Calculated properties

Q: What does HSE06 give for a vacancy on an O site near the interface of SiO2 with polar-face 4H-SiC (structure model 3) (0.8 Å inside the amorphous SiO2 layer from interface 1, which it forms with the Si face ((0001)) of 4H-SiC, at a site with 2 bonds to Si) (remark: one site in one model; one charge is only metastable; this method missed its lab check)?
A: The +1/0 trap level above the valence band edge of amorphous SiO2 is 1.46 eV and the conduction band minimum of amorphous SiO2 minus the (+1/0) charge transition level is 6.01 eV.

Q: What does HSE06 give for a near-interface O vacancy in a-SiO2/β-Ga2O3(010) (5.3 Å into β-Ga2O3 from interface 1, site bonded to 3 Ga) (remark: one site in one model; a metastable level; this method missed its lab check)?
A: The +1/0 trap level above the valence band edge of amorphous SiO2 is 2.99 eV and the conduction band minimum of amorphous SiO2 minus the (+1/0) charge transition level is 4.48 eV.

Task: estimate the HSE06 result for a Si vacancy near the interface of SiO2 on Si(001) (model 3) (0.5 Å into the Si from interface 1, at a site bonded to 4 Si) (remark: one site in one model; one charge is only metastable; includes a wider rearrangement of the stack; its rebonding leaves an atom further out short of a bond; this method missed its lab check).
Answer: -1/-2 trap level above the valence band edge of amorphous SiO2 5.17 eV and conduction band minimum of amorphous SiO2 minus the (-1/-2) charge transition level 2.30 eV

Task: estimate the HSE06 result for oxygen vacancy (V_O) close to the interface between amorphous La2O3 and amorphous SiO2 (a-La2O3 side, 4.9 Å from interface 1, site with 4 La nearest neighbors) (remark: one site in one model; the glass itself may hold the carrier; includes a wider rearrangement of the stack; the carrier is trapped on other atoms nearby; not converged with the cell's size; this method missed its lab check).
Answer: -1/-2 trap level above the valence band edge of amorphous SiO2 6.62 eV and conduction band minimum of amorphous SiO2 minus the (-1/-2) charge transition level 0.86 eV

Task: estimate the HSE06 result for a V_Si defect in the near-interface region of SiO2-on-Si0.5Ge0.5(001) with Si0.5Ge0.5 pseudomorphically strained to Si (site in the amorphous SiO2 film, 0.6 Å off interface 1, bonds to 1 germanium, 2 oxygen and 1 silicon) (remark: one site in one model; its rebonding leaves an atom further out short of a bond; not converged with the cell's size; this method missed its lab check).
Answer: -1/-2 trap level above the valence band edge of amorphous SiO2 4.66 eV and conduction band minimum of amorphous SiO2 minus the (-1/-2) charge transition level 2.81 eV